As-doped Si (Fd-3m, 7.7×10²⁰ cm⁻³, 1.56 at.% substitutional As), periodic charge-neutral doping, pristine r2SCAN lattice constants, SOC not included | HSE06 on r2SCAN geometries (remark: this method missed its lab check) | theoretical doped-minus-undoped band gap difference using the host-like band edges -0.028 eV
Si₃Ge (P-4m2) containing 1.5×10²¹ N atoms/cm³ in place of 4.17% of the Si atoms, ordered alloy, periodic array of neutral dopants, site beside 4 Si, at the undoped r2SCAN lattice, site symmetry m, no spin-orbit coupling | HSE06 on r2SCAN geometries (remark: not checked against measurements; another form is close in energy, and other methods may prefer it; other states lie between the host-like edges) | theoretical doped-minus-undoped band gap difference using the host-like band edges 0.073 eV | theoretical eigenvalue gap between occupied and empty bands of the doped system on the k-mesh used 0.624 eV
P-doped 2H-MoS₂ (P63/mmc) with 1% of S sites substituted (3.7×10²⁰ cm⁻³), bulk layered compound, periodic impurities in the neutral charge state, lattice vectors from r2SCAN+rVV10 before doping, SOC off | TASK on r2SCAN+rVV10 geometries (remark: the same calculation in HSE06 missed its lab check; the band edge that is followed isn't the host's outermost in this method) | theoretical doped-minus-undoped band gap difference using the host-like band edges -0.044 eV
InP (space group F-43m) doped with 6.1×10²⁰ cm⁻³ Bi occupying 3.12% of the P sublattice, periodically repeated neutral impurity, at the pure host's r2SCAN+rVV10 lattice constants, SOC not included | r2SCAN (remark: the same calculation in HSE06 missed its lab check) | theoretical doped-minus-undoped band gap difference using the host-like band edges -0.102 eV
GaN (P63mc) with O on 2.78% of the N sites (1.2×10²¹ cm⁻³), periodic array of neutral dopants, at the undoped r2SCAN lattice, no spin-orbit coupling | HSE06 on r2SCAN geometries (remark: this method missed its lab check) | theoretical doped-minus-undoped band gap difference using the host-like band edges -0.239 eV
ZnO:Sb (P63mc, [Sb] = 1.2×10²¹ cm⁻³, 2.78% of Zn sites), neutral dopant in a 3m configuration, repeated periodically, cell clamped at the dopant-free r2SCAN lattice, SO coupling ignored | LAK on r2SCAN geometries (remark: the same calculation in HSE06 missed its lab check; another form is close in energy, and other methods may prefer it) | theoretical doped-minus-undoped band gap difference using the host-like band edges 0.390 eV
Ge (Fd-3m) with As on 0.781% of the Ge sites (3.4×10²⁰ cm⁻³), periodic array of neutral dopants, at the undoped r2SCAN lattice, no spin-orbit coupling, conduction band edge taken at L | LAK on r2SCAN geometries (remark: the same calculation in HSE06 missed its lab check) | theoretical doped-minus-undoped band gap difference using the host-like band edges -0.025 eV
InGaZnO₄:H (R3m, 2.78% substitution on the O site, [H] = 1.4×10²¹ cm⁻³), crystal with Ga and Zn in separate layers, periodic array of neutral dopants, site beside 1 Ga and 3 Zn, at the undoped r2SCAN lattice, site symmetry m, no spin-orbit coupling | HSE06 on r2SCAN geometries (remark: this method missed its lab check) | theoretical doped-minus-undoped band gap difference using the host-like band edges 0.146 eV